Calculations on monoclinic SrWO₄ (space group P2/c, No. 13) with rev-vdW-DF2 (remark: doubtful: it includes the strain energy of another functional's geometry) yield a ΔE (vs. I41/a phase) of 56.66 meV atom⁻¹.
Calculations on monoclinic YNbO₄ (space group C2/m, No. 12) with DFT-PBEsol yield a ΔE (vs. I41/a phase) of 91.72 meV atom⁻¹.